DFT results

When cleavage through a sheet of La on Ir sites in the (111) plane of Ir in Fm-3m (3.91 La per nm² or 1 per 4 primitive cells of the plane, neutral cell, cut between atomic planes 2.22 Å apart) is calculated with RPBE on rescaled r2SCAN geometries (remark: not checked against measurements; may be of another magnetic state), the change in work of separation per La solute atom vs. the undoped crystal, without surface relaxation is -1.57 eV, the peak cohesive stress in unrelaxed cleavage, approximated by the stress at r2SCAN's peak-stress opening is 26.5 GPa and the relative change in maximum cleavage stress with respect to the pristine crystal, estimated at the separation where the r²SCAN traction peaks is -29.0 %.